DFT results

According to r2SCAN, Ag2CuSn (P3m1) (at 10 GPa) has a dilatation ΔV/V of -8.834 %.

According to r2SCAN, NbNBr (Pmn21) has a mass per unit volume of 4.549 g/cc, a mean NN distance of 2.134 Å, a unit-cell parameter a of 3.253 Å, a cell length b of 8.380 Å, a c-axis lattice parameter of 5.003 Å and an average distance from the Br site to its 2 nearest neighbors of 2.666 Å.

According to r2SCAN, tetragonal HfN2V (P4/mmm, #123) (remark: doubtful) has a volume of 11 Å^3/atom.

Experiment gives AsI3 (R-3) at ambient pressure a band gap of 2.54 eV (single crystal, linear extrapolation to 0 K). At the PBEsol+D3 level, AsI3 (R-3) (at 1 GPa) shows a calculated band gap E_g of 1.9 eV.

According to PBEsol, wurtzite Si0.5Ge0.5 has a volume of 21 Å^3/atom.

At the PBEsol level, trigonal In2P3Tl (P3m1, #156) shows a volume of 26 Å^3/atom.

According to LDA, orthorhombic Si8Ti3V (Amm2, #38) (biaxially strained by -0.8% in the (001) plane) has a volume of 13 Å^3/atom.

According to PBE+D3(BJ), monoclinic Mo3S6Se2W (Cm, #8) (at 6 gigapascals) has a hole conductivity effective mass (directional harmonic mean) of 0.605 m_e.

At the HSE06@PBE level, orthorhombic ordered W0.75Mo0.25O3 (Pmm2, #25) shows a calculated band gap E_g of 2.0 eV.

According to r2SCAN, HfTaB2 (P4/mmm) (on the lattice of HfTaC2) has an electronic density of states near the Fermi level (within about 0.2 eV) of 0.270 states/eV per atom and an average electron speed at the Fermi level of 8.802 10⁵ m/s.

According to Stillinger-Weber (force field), trigonal Cd2Hg2S3Se (P3m1, #156) has a bulk modulus B_0 of 61 GPa.

According to PBE, trigonal Cd2PbSe3 (P-3m1, #164) has a volume of 26 Å^3/atom.

At the PBE level, ZrTi2N3 (P-3m1) (P-3m1 order with 17% unlike pairs) shows a calculated band gap E_g of 0.0 eV.

According to PBE, tetragonal Al2GaSb3 (I-4m2, #119) (ε_[001] = +1%, uniaxial) has a hole conductivity effective mass (directional harmonic mean) of 0.126 m_e, a strain energy per atom of 0.533 meV/atom and a uniaxial stress (+ tensile, − compressive) of 0.564 GPa.

According to PET-OMat-S (machine-learned potential), orthorhombic O4TaTi (Pmn21, #31) (biaxially strained by -1% in the (100) plane) has a strain energy per atom of 2.394 meV/atom and an average in-plane normal stress (+ tensile, − compressive) of -3.433 GPa.

According to HSE06@PBE, trigonal Hf3S4Se2 (P-3m1, #164) (biaxially strained by +0.5% in the (0001) plane) has a calculated lowest direct band-gap energy E_dir of 2.322 eV.

According to r2SCAN, tetragonal Al6NbW (P4/mmm, #123) (at 4 gigapascals) has an electronic density of states near the Fermi level (within about 0.2 eV) of 0.379 states/eV per atom.

According to HSE06@PBE, rhombohedral BrClLiNa (R3m, #160) (at 1.5 gigapascals) has a calculated band gap E_g of 5.8 eV.

According to PBE, hexagonal AsAuSr (P63/mmc, #194) (remark: without LO-TO splitting) has a top zone-centre optical mode of 151 1/cm.

According to PBEsol, cubic Na2NbO6V (Fm-3m, #225) (remark: doubtful) has a hole conductivity effective mass (directional harmonic mean) of 1.567 m_e.

At the vdW-DF2 level, hexagonal Al2Co3Ir3 (P-6m2, #187) shows a magnetic moment per atom of 0.7 μB per atom.

According to r2SCAN, Hf3CN2 (P6322) (+1.6% biaxial strain in the (0001) plane) has a volume of 12 Å^3/atom.

According to PBE+D3(BJ), hexagonal HgPbSe2 (P-6m2, #187) has a unit-cell parameter a of 4.332 Å, a c-axis lattice parameter of 16.62 Å, a mass per unit volume of 6.955 g/cc and a mean NN distance of 2.723 Å.

At the PBE level, BaPbSn2O6 (P4/mmm) shows a volume of 15 Å^3/atom.